| compound | space group | functional | transverse elastic wave velocity in the polycrystal [km s⁻¹] | Debye characteristic temperature from elastic data [K] |
|---|---|---|---|---|
| Mg2ZnCd2S5 | Imm2 | PET-OMAD-S+D3(BJ) (machine-learned potential) | 2.197 | 263.3 |
| ordered Zn0.75Cd0.25S0.5Se0.5 | Cm | PET-OMat-S (machine-learned potential) | 2.289 | 266.8 |
| MgZnGe2As4 | Pc | PET-OMat-S (machine-learned potential) | 2.535 | 288.7 |
| Sr6Te5Se | C2/m | PBEsol | 2.154 | 217.5 |
| Ba3SrHf2Se6S2 | C2 | MACE-MPA-0 (machine-learned potential) | 1.571 | 162.8 |
| In2Al4P3Sb3 | P3m1 | PBEsol | 2.736 | 305.4 |
| K2Li4BiSb | Pmm2 | HISS | 1.876 | 202.8 |
| LaAgAs | P-6m2 | PBEsol | 2.439 | 283.6 |
| ScYPtGa | Amm2 | HSE06 | 2.091 | 252.4 |
| ordered In0.25Ga0.25Al0.5Sb | P-42m | PBEsol | 2.328 | 247.5 |
| HgP2 | Pna21 | PBEsol | 2.246 | 263.9 |
| BaCdCu2O4 | Cmmm | HSE06 | 2.298 | 303.4 |
| Mo4SnPb3O16 | R3 | PET-OMAD-S (machine-learned potential) | 1.599 | 208.2 |
| ordered LaZnAs0.5P0.5 | C2/m | PET-OMat-S (machine-learned potential) | 2.552 | 301.2 |
| Co2Ni4AlGe5 | I4/mmm | PBEsol | 1.772 | 261.0 |
| WPd2 | Immm | HSEsol | 2.906 | 397.8 |
| CoAlCu | I4mm | PBEsol | 3.358 | 494.5 |
| ordered Hf0.5Zr0.5Pb2 | P-1 | PET-OMAD-S (machine-learned potential) | 1.283 | 147.9 |
| ScCoC2 | Amm2 | PBEsol | 4.520 | 690.0 |
| Ba2Ca2AgAu3Bi4 | Cm | PET-OMat-S (machine-learned potential) | 1.501 | 159.8 |
| In4N2AsSb | Pmm2 | HSE06 | 2.152 | 255.0 |
| ordered Sc0.375In0.375Al0.125Ga0.125N | P2/m | PBEsol | 4.196 | 621.9 |
| B5N4As | I-4 | PBEsol | 7.980 | 1351 |
| HfTa3Pd2Si4 | Cm | MACE-MPA-0 (machine-learned potential) | 3.141 | 421.0 |